Simulation summary

When Sr2PdAl2 in C2/c, #15 is calculated with r²SCAN, the enthalpy of formation is -0.49 eV atom⁻¹. When Sr3MoO6 in R-3, #148 is calculated with HSE, the calculated band gap is 4.01 eV.